DFT results

Task: estimate the HSE06 on r2SCAN geometries result for an O atom (neighbours Ga at 2.03 Å (which has 4 O), In at 2.15 Å (6 O), In at 2.29 Å (5 O), In at 2.37 Å (6 O); 2.38 Å from the defect) at an O vacancy (charge +1; the missing O was bonded to 1 In, 1 Ga and 1 Zn; nearest metals Ga at 1.6 Å, Zn at 1.8 Å, In at 2.0 Å, Zn at 3.4 Å and In at 3.4 Å) in amorphous phase of InGaZnO4 (3 K/ps quench) (remark: a learned potential made the glass; this form is never the stable one in HSE06).
Answer: local s spin magnetization inside the PAW sphere 0.015 electrons and atomic p spin population (PAW sphere) 0.103 electrons